{"compound": "trigonal HgPbSrCl₆", "space_group": "P-31c", "method": "r2SCAN+rVV10", "E_form [eV atom⁻¹]": -1.67}
{"compound": "PdPtZn3Sn2", "space_group": "P63/mmc", "method": "r²SCAN", "average Bader charge of Pd [e]": -0.85, "average Bader charge of Pt [e]": -1.29, "average Bader charge of Zn [e]": 0.38, "average Bader charge of Sn [e]": 0.50}